Simulation summary

Q: What does HSE06 give for SnHgS2 (space group P-3m1) (remark: doubtful: it relaxed to a cell whose proportions differ from the given one's by over 8%)?
A: The formation energy is -0.31 eV/atom.